At the r2SCAN with HSE06 band edges level, Sn on In's site in In3AlP4 (P-43m) (in the growth that favours it most) shows a defect formation energy at the valence band maximum (q = +1) of -0.97 eV and a defect formation energy at the valence band maximum (q = 0) of 1.02 eV.
At the HSE level, a F–Hf defect pair (Fᵢ–Hf(Zr)) in monoclinic ZrO₂ (P2₁/c) (remark: Hf_Zr–F_i(+1) can rearrange into a lower defect; Hf_Zr–F_i can rearrange into a lower defect; F_i(+1) can rearrange into a lower defect; F_i can rearrange into a lower defect) shows a pairing energy for Hf(Zr)⁰ + Fᵢ⁺ → (Hf(Zr)-Fᵢ)⁺ (positive if bound) of 0.01 eV.